Simulation summary

crystal	system	method	remark	ΔH_rxn(298 K) [eV]
reaction Ru(C6H6)(chd)(g) → Ru(s) + chd(g) + C6H6(g)	chd: 1,3-cyclohexadiene	ωB97M-V with measured sublimation enthalpies	this method missed its lab check	-1.21